Simulation summary

TiCo (Pm-3m) | r²SCAN | N(E) within ~0.2 eV of E_F: 0.584 states/eV per atom | average Fermi velocity: 4.312 10⁵ m/s | spin polarisation of the electronic states near the Fermi level: 68.14 % | largest on-site spin moment: 1.400 μB